| formula | symmetry | case | functional | remark | result |
|---|---|---|---|---|---|
| free-standing HfO2 slab (parent phase: tetragonal P42/nmc, orientation: (112), cation layers: 8) | - | indexed on a 3.6 × 3.6 × 5.2 Å cell, with 3 × (O replaced by NH) on each face per 36 Å² cell | HSE06 on r²SCAN+rVV10 geometries | not checked against measurements; sensitive to the arrangement of H | absolute electrostatic potential energy difference between the vacuum regions on either side of the slab 0.00 eV; IP − IP_bare (each from the bulk valence band edge and averaged over both faces) -0.79 eV |
| I2 stacking fault on (0001) in a random wurtzite Ga0.75Al0.25N alloy | - | without segregation | HSE06 on r²SCAN geometries | the same calculation in r2SCAN missed its lab check | stacking fault energy 88.3 mJ/m² |
| Mo(CO)6 adsorbed on bare Pt(111) | - | coverage 0.94 per nm², intact | r²SCAN+rVV10 | this method missed its lab check; the program warned about an electronic state; at best metastable, as a reacted form is lower in r2SCAN+rVV10 | energy of adsorption, negative when adsorption is favorable -2.95 eV |
| Hf3Si2 | P4/mbm | r2SCAN structure | r²SCAN + Boltzmann transport with a constant mean free path | not checked against measurements | relative resistivity change in a transverse magnetic field (orbital effect, averaged over three axes, B times mean free path of 100 T nm) 0.98 %; relative resistivity change in a transverse magnetic field (orbital effect, averaged over three axes, B times mean free path of 1000 T nm) 33 %; orbital contribution to the longitudinal magnetoresistance at Bλ = 100 T nm, averaged over x, y and z 0.51 %; orbital contribution to the longitudinal magnetoresistance at Bλ = 1000 T nm, averaged over x, y and z 9.5 % |